[rVV10] MgS2 (space group R-3m), (11-20) surface, 5.9 Å film: electron affinity = 3.85 eV
[PBE] In3GaSe4, sheet (remark: doubtful): electron affinity = 4.53 eV
[AM05] AlGaS3 (space group #12), (001) slab, d_slab = 20.3 Å: electron affinity = 4.72 eV
[r²SCAN+rVV10] GeSb2SeTe3 (space group R3m), sheet, 2 layers (remark: doubtful): electron affinity = 5.15 eV
[LDA] BiSnSbTe4 (space group #160), sheet, 1L: electron affinity = 4.53 eV
[vdW-DF-cx] MgCaS2 (space group #166), (11-20) slab, d_slab = 7.7 Å: electron affinity = 2.61 eV
[r²SCAN] ordered In0.5Ga0.5S (space group #31), (100) slab, d_slab = 3.8 Å: electron affinity = 3.98 eV
[r²SCAN] YAuPb (space group F-43m), (110) surface, 4.8 Å film: electron affinity = 3.41 eV
[PBE+D3(BJ)] ordered InTe0.5Se0.5 (space group #160), sheet, 1L (remark: doubtful): electron affinity = 4.12 eV
[PBEsol] SbVO4 (space group #119), (100) slab, d_slab = 3.9 Å: electron affinity = 4.34 eV
[HSE06@PBE] ZrGe2SiO8 (space group #65), (010) slab, d_slab = 9.6 Å: electron affinity = 4.38 eV
[RPBE] cubic AlSb, (110) slab, d_slab = 4.4 Å: electron affinity = 3.74 eV; vs lab value: electron affinity 3.6 eV (single crystal, (110) face, 300 K)
[PBE] wurtzite MgTe, (10-10) slab, d_slab = 7.9 Å: electron affinity = 3.19 eV
[r²SCAN] VCa2N3 (space group #15), (001) slab, d_slab = 17.2 Å: electron affinity = 2.74 eV
[PBE0@PBE] ZnCd2STe2 (space group #8), (010) slab, d_slab = 6.6 Å: electron affinity = 3.30 eV
[HSE06] Ge2S3Se, sheet (remark: doubtful): electron affinity = 5.68 eV
[PBE] lonsdaleite (C) (space group #194), (10-11) slab, film thickness: 4.8 Å, termination: H: electron affinity = 0.89 eV
[PBE] LiBeAs (space group P4/nmm), (100) surface, 9.4 Å film: electron affinity = 3.14 eV
[rev-vdW-DF2] orthorhombic PdS2 (space group Pbca), sheet, 1 layer: electron affinity = 4.50 eV
[PBE+D3(BJ)] GeSSe (space group #156), sheet, 1L (remark: doubtful): electron affinity = 5.48 eV
[AM05] BiSbS3, sheet: electron affinity = 5.08 eV
[PBE+D3(BJ)] 1T-SnSe2 (space group P-3m1), sheet, 2 layers: electron affinity = 5.31 eV; vs lab value: SnSe2 (P-3m1): electron affinity 5.18 eV (n-type)
[LDA] ordered Sc0.5In0.5N (space group #123), (110) slab, d_slab = 11.3 Å: electron affinity = 3.92 eV
[PBE] ordered Ge0.5Si0.5O2 (space group #20), (110) slab, d_slab = 10.2 Å: electron affinity = 4.36 eV
[HSE06@PBE] BeCd2SSe2 (space group Imm2), (010) surface, 18.4 Å film: electron affinity = 3.94 eV
[revPBE] δ-PbCsI3 (space group #62), (010) slab, d_slab = 7.1 Å: electron affinity = 3.09 eV
[r²SCAN] ordered Mg0.25Cd0.25Zn0.5S (space group #156), (11-20) slab, d_slab = 7.8 Å: electron affinity = 3.42 eV
[PBE] ZrO2, (001) film, about 8 Å thick, with Hf for the outermost Zr: electron affinity = 2.28 eV
[PBE0] In3Ga2As5 (space group Imm2), (100) surface, 8.4 Å film: electron affinity = 3.42 eV
[LDA] GaTe, sheet: electron affinity = 3.84 eV
[PBEsol] ordered Sn0.75Ge0.25C, sheet: electron affinity = 3.33 eV
[LDA] ReLi2Cl6 (space group #148), sheet, 2-layer: electron affinity = 5.71 eV